Within RPBE on rescaled r2SCAN geometries, a neutral missing Ti atom in cubic CoTi [Pm3̄m] (reconstructed configuration, one Co moved to give V_Co + Co_Ti, Ti removed to a reservoir of the pure element) (remark: not checked against measurements; run without spin, though r2SCAN and PBEsol would make the crystal ferromagnetic; the whole cell distorts around the lone vacancy, so it may depend much on the cell's size) is found to have an E_f of 1.43 eV. A neutral missing B atom in hexagonal NbB₂ [P6/mmm] (μ_B taken from the elemental phase) was studied in r2SCAN meta-GGA (remark: not checked against measurements; the real crystal is probably full of vacancies, unlike this ideal one), where its E_f equals 0.18 eV.